DFT results

Crystal; System; Method; Remark; 2D density of Hf(film)···Rh(electrode) close contacts [per nm²]; Shortest distance from a film hafnium atom to an electrode rhodium atom [angstrom]; Mean interfacial bond length between film Hf and electrode Rh [angstrom]
slab of Pca2_1 Hf0.5Zr0.5O2(111) in contact on both sides with the (111) surface of short-circuited rhodium electrodes; 6 cation planes thick, ordered alloy, fcc Rh strained to fit the film, abrupt single-domain model, polarization counted from cubic fluorite, with 1/2 O removed for each outermost cation at its top interface, polarized away from the top interface, at the interface that the polarization points toward; r2SCAN+rVV10; not checked against measurements; 13.3; 2.89; 3.22